{"compound": "Ti2Al", "space_group": "Pnma", "system": "(100) surface, 10.2 Å film", "method": "PET-OMat-S (machine-learned potential)", "surface energy per unit area [J/m2]": 1.81}
{"compound": "Li₂BaSiTe₄", "space_group": "I4̄2m, tetragonal", "system": "neutral Li_Si center, 32-atom cell, from the pure elements", "method": "DFT (LDA)", "remark": "doubtful: it includes the strain energy of another functional's geometry", "energy of formation [eV]": 1.69}